DFT results

We ran r2SCAN on HSE06 geometries on the $\mathrm{Cl_{C}}$–$\mathrm{Sc_{Si}}$ complex in 4H-silicon carbide (4H polytype, charge -1, spin 1/2, on the hexagonal site of C and the quasi-cubic site of Si, about C1 symmetry, nucleus: Si with 3 C at 1.83 to 1.84 Å, 1 Cl at 2.38 Å and 3 Si at 2.63 to 2.64 Å, with the most spin) (remark: the isotropic part lacks core polarization) and found that its isotropic hyperfine constant a(²⁹Si) is -117 MHz and its ²⁹Si anisotropic HFCC A$_{aniso}$ (A∥ = A$_{iso}$ + 2A_aniso) is -43.3 MHz.

When the $\mathrm{Bi_{Si}}$–$\mathrm{Si_{i}}$ complex in diamond cubic silicon (charge 0, spin 1/2, about Cs symmetry, nucleus: Si with 4 Si at 2.29 to 2.45 Å and 1 Bi at 3.06 Å, part of the defect, 3.06 Å from the atom with the most spin) is calculated with PBEsol on HSE06 geometries (remark: the isotropic part lacks core polarization), the isotropic hyperfine constant a(²⁹Si) is -7.47 MHz and the ²⁹Si anisotropic HFCC A$_{aniso}$ (A∥ = A$_{iso}$ + 2A_aniso) is -6.15 MHz.